Relaxed structures from a DFT study of the gas-phase insertion Pt(CH3)2(CO)2 + SiCl2 → Pt(SiCl2CH3)(CH3)(CO)2

They can include metastable forms and fragments. Learned potentials proposed many of the starting structures.

A free molecule (4 C, 2 Cl, 6 H, 2 O, 1 Pt and 1 Si atoms, singlet), relaxed in ωB97X-D3(BJ):
16
pbc="F F F"
Pt 0.714 0.986 0.448
C 1.494 -0.694 -0.543
H 1.503 -1.548 0.155
H 2.532 -0.516 -0.865
H 0.933 -0.995 -1.439
C -1.649 -1.664 -0.177
H -1.694 -1.874 0.903
H -2.627 -1.906 -0.62
H -0.883 -2.308 -0.631
Si -1.281 0.136 -0.446
Cl -2.969 1.114 0.285
Cl -1.313 0.499 -2.483
C 2.59 1.402 1.049
O 3.666 1.567 1.355
C -0.23 2.467 1.27
O -0.787 3.334 1.738

The reactants' complex (4 C, 2 Cl, 6 H, 2 O, 1 Pt and 1 Si atoms, singlet), relaxed in ωB97X-D3(BJ):
16
pbc="F F F"
Pt 0.435 0.337 0.047
C 0.635 -1.033 1.602
H 0.104 -1.966 1.374
H 1.709 -1.263 1.713
H 0.264 -0.652 2.565
C 0.397 -1.356 -1.161
H 1.351 -1.888 -1.019
H -0.419 -2.028 -0.858
H 0.269 -1.132 -2.229
C 0.645 1.79 1.396
O 0.798 2.559 2.209
C 0.409 1.46 -1.589
O 0.449 2.045 -2.554
Cl -2.286 2.564 0.185
Si -2.124 0.445 0.169
Cl -2.635 0.118 -1.847
